DFT results

Co₅Pt₃Ge₄ in No. 6 / SOGGA (remark: doubtful: it includes the strain energy of another functional's geometry) / formation energy referenced to the Pnma phases of Co₂Ge and Pt₂Ge: 65.53 meV/atom